DFT results

We ran scalar-relativistic PBE0 on the Sb–Ta pair (neutral atoms, isolated) (lowest electronic state found, relative to the separate atoms) (remark: not checked against measurements; lacks spin-orbit coupling, which matters here) and found that its interaction energy at a separation of 1.1 Å is 186.3 eV, its interaction energy at a separation of 1.2 Å is 122.7 eV, its interaction energy at a separation of 1.3 Å is 81.16 eV, its interaction energy at a separation of 1.4 Å is 53.50 eV, its interaction energy at a separation of 1.5 Å is 35.28 eV and its interaction energy at a separation of 1.6 Å is 23.07 eV. When a Zn atom (neighbours O at 1.90 and 1.96 Å; H at 1.55 Å; nearest metal Zn at 2.98 Å; 1.55 Å from the defect) at an O vacancy holding two H (charge 0; as two H on metals; the missing O was bonded to 3 In and 1 Ga; nearest metals Ga at 1.9 Å, In at 2.3 Å, In at 2.4 Å, In at 2.8 Å and In at 3.6 Å) in amorphous InGaZnO4 of low density (5.53 g/cm³) is calculated with DFT (r2SCAN) (remark: such values missed their lab check; a learned potential made the glass; includes a lasting rearrangement of the glass), the ⁶⁷Zn NQCC (C_Q) is 46.4 MHz and the quadrupolar asymmetry parameter η_Q is 0.76. We ran ωB97M-V//ωB97X-D3(BJ) on the gas-phase dissociative electron attachment e⁻ + BuPO3H2 → CH3CH2CH2CH2PO2OH⁻ + H (parent molecule: butylphosphonic acid) (remark: not checked against measurements) and found that its reaction threshold energy from thermochemistry at 0 K is 0.84 eV. We ran DFT (r2SCAN) on cleavage along the (0001) plane of tantalum nitride (P-6m2, #187) (WC-type structure, cut between atomic planes 1.44 Å apart, with Ta outermost on one side and N on the other) (remark: r2SCAN probably overstates the clean faces' magnetism) and found that its largest magnetic moment on any atom after rigid separation by 1.9 Å is 0.30 Bohr magnetons, its largest magnetic moment on any atom after rigid separation by 2.6 Å is 0.23 Bohr magnetons and its largest magnetic moment on any atom after complete rigid separation is 0.25 Bohr magnetons. When a surface Mo atom (bonded to H and 10 Mo, and to C of the adsorbate; level with the adsorbate-free surface's top heavy atom) beside reacted AlEt3 (split into C4H10Al (on Mo) and C2H5 (on Mo)) on pristine Mo(110) (coverage 0.89 per nm²) is calculated with r2SCAN ΔSCF on r2SCAN+rVV10 geometries (remark: its lab check passed, but had no case like this; other products may be lower), the Mo 3d5/2 binding energy (referenced to the Fermi level, calibrated to one measured line) is 227.76 eV, the binding energy offset of the molybdenum 3d5/2 photoemission peak from the substrate's own peak is -0.14 eV, the Mo 3d5/2 initial-state shift vs. the substrate line is 0.01 eV and the final-state term of ΔE_B(Mo 3d5/2) relative to the substrate peak is -0.15 eV. When a surface Ni atom (bonded to 3 Si, and to N of the adsorbate; level with the adsorbate-free surface's top heavy atom) beside reacted NO (split into N (on Ni and Si) and O (on Si)) on clean NiSi(010) surface (indexed in Pnma with b as the shortest axis) (coverage 0.89 per nm²) is calculated with PBEsol ΔSCF on r2SCAN+rVV10 geometries (remark: its lab check passed, but had no case like this; the thin slab distorts; the surface is metastable, as it has a lower form; its calibration, in a metal, may not carry over; other products may be lower), the Ni 2p3/2 binding energy (referenced to the Fermi level, calibrated to one measured line) is 852.61 eV. We ran rev-vdW-DF2 on the decomposition of adsorbed SiH2N(C(CH3)(NCH(CH3)2))(CH(CH3)2) to adsorbed N,N'-diisopropylacetamidinate and adsorbed SiH2 on the silicon-terminated (111) surface of CoSi2 (iPr-amd: N,N'-diisopropylacetamidinate) (remark: not checked against measurements) and found that its energy change of the surface reaction, each species adsorbed on its own is 0.09 eV. We ran LDA on r2SCAN geometries on the embedded four-layer slab with hexagonal stacking on (111) in rhodium (Fm-3m, #225) (both faces together) (remark: not checked against measurements) and found that its fault energy per unit area is 488 mJ/m². When gaseous MoHCl4 is calculated with ωB97M-V//ωB97X-D3(BJ), the 2S+1 (ground state) is 2. We ran optB88-vdW//rev-vdW-DF2 on Ni(CH3CH(CH2)NCHCHNCH(CH3)CH3) adsorbed on Ni-terminated δ-Ni2Si(100) (axes b < a < c) (remark: the same calculation in rev-vdW-DF2 missed its lab check) and found that its formation energy (reference phases: Ni(s), CH4(g), NH3(g), H2(g)) is 6.51 eV. When wurtzite AlN with 25% Ca and 25% Zr on the cation sublattice (stress-free, one quasi-random Al24Ca12Zr12N48 cell, single domain) is calculated with r2SCAN+rVV10, the clamped-ion e33 is -0.49 C/m², the relaxed-ion minus clamped-ion piezoelectric constant e33 is 3.37 C/m² and the clamped-ion C33 is 320 GPa. When wurtzite-structure AlN with 8.33% of its cation sites occupied by Lu ((0001) film at +2% biaxial strain, one quasi-random Al44Lu4N48 cell, uniform polarization reversal through the layered hexagonal structure) is calculated with DFT (r2SCAN) (remark: not checked against measurements), the energy barrier for polarization reversal is 267.5 meV per formula unit, the energy offset of the reversed-polarization state from the starting state, without dopant migration is 0.3 meV per formula unit and the ferroelectric polarization P_s along c, half of the total reversal 2P_s is 118.1 μC cm⁻². We ran hybrid DFT (HSE06) on a Mo atom occupying a B lattice site (MoB) in cubic boron nitride and found that its most positive thermodynamically stable charge state is 2 e and its minimum stable charge state is -1 e. We ran PBE0-D3(BJ) on gaseous Sc(vinyl)3 and found that its permanent electric dipole moment is 0.56 D, its HOMO eigenvalue is -6.95 eV, its theoretical HOMO/LUMO gap, ΔE_H-L is 5.79 eV, its ZPE correction to the electronic energy is 318.3 kJ/mol, its molar entropy under standard conditions of pressure, 298 K is 417 J/(mol K) and its harmonic ν̃ of the most intense IR band is 575 1/cm. We ran r2SCAN+rVV10 on the antipolar Pbca phase of ZrO2 with 12.5% of the cations replaced by Si, layer by layer, in adjacent cation planes normal to the b axis of the ferroelectric phase (stress-free, Zr28Si4O64 cell) (remark: not checked against measurements) and found that its shortest lattice parameter of the pseudocubic cell is 4.976 Å, its intermediate-length cell edge in the pseudocubic setting is 5.099 Å and its longest pseudocubic lattice parameter is 5.207 Å. We ran HSE06 on r2SCAN geometries on a Zn atom (bonded to 5 O; 3.75 Å from the defect) at an O vacancy holding two H (charge +2; as one H on metal and a hydroxyl; the missing O was bonded to 1 Ga and 3 Zn; nearest metals Ga at 1.7 Å, Zn at 2.0 Å, Zn at 2.1 Å, Zn at 2.4 Å and Ga at 3.3 Å) in amorphous multicomponent oxide with In, Ga and Zn cations in a mole ratio of 1:3:6 (remark: such values missed their lab check; a learned potential made the glass; includes a lasting rearrangement of the glass) and found that its ⁶⁷Zn NQCC (C_Q) is 23.8 MHz. We ran DFT (PBEsol) on rutile TiO2 with 2 Ga for Ti and 1 O vacancy in 8 formula units (lowest arrangement found, (101) film clamped to the lattice of MoO2, space group P1, the ideal rutile cell's axes) (remark: not checked against measurements; for one orientation of the dopants; undoped rutile TiO2 comes out much too soft; includes local shifts around the defects) and found that its mean Ti polar displacement along the a axis is 0.083 Å, its avg. Ti polar shift ∥ b is 0.024 Å, its mean polar off-centring of titanium along the c axis is 0.087 Å and its ionic polarization calculated from formal charges is 14.0 μC cm⁻². We ran DFT (r2SCAN) on a Ga atom (bonded to 5 O; 2.62 Å from the defect) at an O vacancy holding two H (charge +2; as one H on metal and a hydroxyl; the missing O was bonded to 2 Ga and 1 Zn; nearest metals Ga at 1.8 Å, Ga at 1.9 Å, Zn at 2.1 Å, Ga at 2.5 Å and Ga at 3.7 Å) in amorphous multicomponent oxide with In, Ga and Zn cations in a mole ratio of 2:1:1 (remark: not checked against measurements; a learned potential made the glass; without the cell's charged background, about 0.2 eV higher per unit of positive charge; with the core hole its sign may differ) and found that its Ga 1s XPS binding energy shift (initial-state approximation) referenced to the mean of all Ga sites in the defect-free film is 0.17 eV and its Ga 1s BE shift (initial state only, same atom, defective minus pristine) is 0.04 eV. We ran r2SCAN+rVV10//rev-vdW-DF2 on RhAl(110), Al/Rh-terminated: cyclo[CH2CH2CH2CH2CH2]* → cyclo[CH2CH2CH2CH2CH]* + H* (remark: not checked against measurements) and found that its energy change of the surface reaction, each species adsorbed on its own is 0.40 eV. We ran transition-state theory on r2SCAN+rVV10 on tricarbonyl(2,3-dimethylbutadiene)ruthenium adsorbed on a full inhibitor layer of (dimethylamino)trimethylsilane (bound by SiMe3(NMe2) + H* → SiC3H9* + C2H7N; 2.8 per nm²) on a-SiO2 (4.1 OH/nm²) (1.45 nm² cell, gas at 10 Pa) (remark: not checked against measurements; one patch of a glass that a learned potential made; the slab has a lower form; with estimated vibrations) and found that its log₁₀ of the equilibrium fractional surface coverage of the undissociated molecule at 250 °C, reactions excluded is -10.0. We ran LDA on r2SCAN+rVV10 geometries on a freestanding (101)-oriented tetragonal HfO2 (P42/nmc) thin film with a thickness of 6 cation layers (indexed on a 3.6 × 3.6 × 5.2 Å cell, bare, doped with 1 La for Hf and 1 F for O per 45 Å² cell, dopants in the outermost cation layer) (remark: the same calculation in r2SCAN+rVV10 missed its lab check; the doped film is only metastable; the doped film is only metastable with the dopants in the middle) and found that its segregation energy E_seg relative to the centre of the film (negative if favourable) is -2.243 eV per La. We ran CCSD(T)//ωB97X-D3(BJ) on gaseous TaO(OH) (name: hydroxooxotantalum) (remark: not checked against measurements) and found that its vertical ionization potential is 7.70 eV, its adiabatic ionization energy is 7.63 eV, its vertical electron affinity is 0.95 eV, its electron affinity E(optimized neutral) − E(optimized anion) is 1.20 eV and its E(neutral) − E(anion) at the anion's equilibrium geometry is 1.48 eV. We ran r2SCAN (VASP) on Al on Ga's site at the extrinsic stacking fault on (111) in GaAs (F-43m) (charge 0) and found that its aluminum Bader net charge at the nearest site to the fault plane is 2.0 e, its closest aluminum–arsenic contact at the position nearest the plane of the fault is 2.454 Å, its distance of the Al atom from its nominal position when occupying the site nearest the fault plane is 0.01 Å, its net atomic charge of Al from Bader analysis, far from the fault is 2.0 e, its d_min(Al–As) far from the fault is 2.453 Å and its Al off-site displacement (far from the fault plane) is 0.00 Å. When a K atom occupying a W lattice site (KW) in 2H-tungsten diselenide is calculated with DD-RSH-CAM, the E(1-/2-) - E_VBM is 0.87 eV and the E_CBM - E(1-/2-) is 0.64 eV.